Calculated properties

formula & space group & functional & calculated least direct gap [eV] \\
\hline
Sr2Ge3O8 & No. 186 & hybrid DFT (HSE06) & 4.13 \\
SiS2 (silicon disulfide) & No. 136 & hybrid DFT (HSE06) & 0.84 \\